Within r2SCAN, an antimony dopant on a hafnium site in cubic HfN (Fm-3m) is found to have a Bader charge of Sb of 1.59 e, a magnetic moment of Sb of 0 μB, a relaxation volume of 6.5 Å³ and a shortest Sb-N distance of 2.32 Å.

Within r2SCAN, an antimony dopant on a niobium site in hexagonal NbB2 (P6/mmm) is found to have a Bader charge of Sb of 1.11 e, a magnetic moment of Sb of 0 μB, a relaxation volume of 7.8 Å³, a shortest Sb-B distance of 2.49 Å and a shortest Sb-Nb distance of 3.13 Å.

Antimony hopping between interstitial positions in hexagonal NbN (P-6m2) was studied in r2SCAN, where its Bader charge of Sb (at the transition state) equals 0.24 e, its magnetic moment of Sb (at the transition state) equals 0 μB, its relaxation volume (at the transition state) equals 32.4 Å³, its shortest Sb-N distance (at the transition state) equals 2.05 Å and its shortest Sb-Nb distance (at the transition state) equals 2.38 Å.